First-principles data

According to optB88-vdW, ordered W0.5Mo0.5Pt2 [P4/mmm] (remark: without LO-TO splitting) has a highest-frequency Γ mode without LO–TO splitting of 228 1/cm.